With r2SCAN+rVV10, we obtain for K₃BiAs₆Se₁₂ [P3̄] a single-crystal elastic constant C15 of 0.8 GPa.